DFT results

Compound, Space group, Method, Wavenumber of the lowest-lying optical phonon at the Brillouin zone centre (negative if imaginary) [cm^-1]
barium magnesium fluoride BaMgF2, R-3m, LDA, 78.27